First-principles data

4H-SiC, H–Si defect pair (H_{i}–Si_{C}), 4H polytype, charge -1, Cs symmetry, local vibrational mode: the 3rd highest of 3 by r²SCAN => mode kinetic energy fraction on the defect H 0.94, angle between the c axis and the displacement of the defect H atom 18 degrees
Si, C–B defect pair (C_{i}–B_{Si}), charge 0, C2v symmetry, local vibrational mode: the 4th highest of 4 by r²SCAN => mode kinetic energy fraction on the defect B 0.18, mode kinetic energy fraction on the defect C 0.17, greater of the fractional contributions to the mode kinetic energy from the 2 Si neighbours 1.87 Å away from the C of the defect 0.16, lower of the kinetic energy distribution (KED) fractions for the 2 silicon atoms 1.87 Å from the defect's carbon 0.16, greater of the fractional contributions to the mode kinetic energy from the 2 Si neighbours 2.04 Å away from the B of the defect 0.05, lower of the kinetic energy distribution (KED) fractions for the 2 silicon atoms 2.04 Å from the defect's boron 0.05
polar orthorhombic HfO2 in Pca2_1, H–N defect pair (H_{i}–N_{O}), charge -2, at a 4-fold site of O, C1 symmetry, local vibrational mode: the 3rd highest of 3 by r²SCAN => mode kinetic energy fraction on the defect H 0.90, mode kinetic energy fraction on O at 2.20 Å from the defect's H 0.04, mode kinetic energy fraction on O at 2.28 Å from the defect's H 0.02
wurtzite GaN in P63mc, Ge on Ga's site next to Li on Ga's site, charge -1, Cs symmetry, local vibrational mode: the 3rd highest of 8, in a phonon gap by r²SCAN => mode kinetic energy fraction on the defect Li 0.46, kinetic energy distribution (KED) fraction for the more strongly contributing of 2 N atoms located 2.01 Å from the defect Li 0.16, proportion of the vibrational mode's kinetic energy carried by an N neighbour 2.01 Å away from the Li of the defect (lesser share of 2 such neighbours) 0.11, mode kinetic energy fraction on N at 2.02 Å from the defect's Li 0.07, angle between the c axis and the displacement of the defect Li atom 29 degrees
beta-Si3N4, O–B defect pair (ON–BSi), charge 0, Cs symmetry, local vibrational mode: the only one, mainly a stretch of N-B by r²SCAN (remark: may lie within the host's longitudinal optical band) => mode kinetic energy fraction on the defect B 0.46, mode kinetic energy fraction on N at 1.47 Å from the defect's B 0.24, kinetic energy distribution (KED) fraction for the more strongly contributing of 2 N atoms located 1.51 Å from the defect B 0.03, proportion of the vibrational mode's kinetic energy carried by an N neighbour 1.51 Å away from the B of the defect (lesser share of 2 such neighbours) 0.03, angle between the c axis and the displacement of the defect B atom 88 degrees